Al6RuSi2 [P31m, #157] was studied in PBEsol, where its DOS within ~0.4 eV of EF equals 0.302 states/eV per atom. Within r²SCAN+SOC, a neutral Te antisite on the Ti site (7-fold site) in Ti2Te3 [R-3, #148] (30-atom cell) is found to have a DOS within ~0.4 eV of EF of 0.759 states/eV per atom. W4V9 [R-3m, #166] was studied in LDA, where its DOS within ~0.4 eV of EF equals 0.907 states/eV per atom. Within WC, Nb replacing Ti in L21 AlCu2Ti (1 in 8) is found to have a DOS within ~0.4 eV of EF of 0.493 states/eV per atom.